DFT results

FePt2Ni8 (100) surface (C2/m), thickness t = 18.5 Å by EAM (force field) -> surface formation energy 2.97 J m-2
double perovskite Ba2YOsO6 (110) surface, thickness t = 11.8 Å by PBEsol (remark: not the ground state; doubtful) -> surface formation energy 1.34 J m-2